Simulation summary

SbTeCl in P3m1, sheet, 2 layers by HSE06+D3(BJ) → calculated E$_g$^dir 1.202 eV, direction-averaged hole mass m$_h$ (harmonic mean) 1.043 m₀
Nb13Au3 in Pmmm, neutral Nb vacancy (site 4 of 6), 32-atom cell, Nb-rich by PBEsol → E$_f$ 2.91 eV
rhombohedral GeAs$_2$Te$_4$ in R$\bar{3}$m by MN15 → calculated maximum gap around the Fermi energy 1.530 eV, calculated energy gap between occupied and unoccupied states 1.530 eV
orthorhombic Ni$_5$Ge(110) surface in Cmme, 6.0 Å film by HSE06 → N(E) within ~0.2 eV of E$_F$ 0.260 states/eV per atom, degree of spin polarisation around E$_F$ -10.48 %, maximum local spin moment 0.975 Bohr magnetons
monoclinic RhPt$_8$Pd$_2$ in C2/m by r²SCAN+D3(BJ)-ATM → mean atomic volume 15.0 Å³/atom
hexagonal Mg$_3$Y$_3$RhPd$_2$(10$\bar{1}$0) surface in P$\bar{6}$2m, 19.0 Å film by SevenNet-l3i5 (machine-learned potential) → γ$_{surf}$ 0.75 J/m2
Ti7VC4 in R3m by WC → N(E) within ~0.4 eV of E$_F$ 0.642 states/eV per atom
Cu3Au-type TiIr$_3$(311) surface, 5.8 Å film by r²SCAN+SOC → N(E) within ~0.2 eV of E$_F$ 0.892 states/eV per atom